With r2SCAN+rVV10, we obtain for P-3m1 TiSe2(0001) on Cc Cu2SiS3(010) (remark: this method failed a lab check: work of separation) an interfacial work of separation of 0.233 J m-2.

Calculations on cuprous oxide (110) [Pn3̄m] grown on silicon carbide (110) [F4̄3m] with r2SCAN+rVV10 yield an interfacial work of separation of 2.68 J m-2, a shortest distance across the interface of 1.70 Å and an interface dipole potential of -0.778 eV.

Calculations on WC-type niobium(III) nitride (No. 187) with r2SCAN with HSE06's edges yield an n-type Schottky barrier height on GaN(101̄0) (r2SCAN with HSE06 band edges) of 1.15 eV and a Φ_Bp on GaN(101̄0) (r2SCAN, HSE06 band edges) of 2.05 eV.

With r2SCAN+rVV10 with HSE06 band edges, we obtain for silica (011̄1) [P3₂21] contacted by titanium digermanide (001) [Fddd] (remark: this method failed a lab check: a barrier's change between two metals on one substrate) a Φ_Bn of 3.56 eV and a Φ_Bp of 4.31 eV.

With r2SCAN, we obtain for Nb5Se4 (I4/m) a V/N of 18.9 Å³/atom.

Calculations on CuAl (112̄) [C2/m] grown on titanium dioxide (110) [P4₂/mnm] with r2SCAN+rVV10 (remark: this method failed a lab check: work of separation) yield an interfacial work of separation of 1.26 J m-2.

With r2SCAN+rVV10 with HSE06 band edges, we obtain for P-421m BaTe3(100) on P-3c1 Mg4Ta2O9(0001) a VBO (BaTe₃ − Mg₄Ta₂O₉) of 0.912 eV and a CBO (BaTe₃ − Mg₄Ta₂O₉) of -3.59 eV.

With r2SCAN+rVV10, we obtain for ZrIr₃ (100) [Pm3̄m] grown on magnesium selenide (100) [Fm3̄m], coincidence cell 2 a shortest distance across the interface of 2.55 Å and an interface dipole potential of 1.61 eV.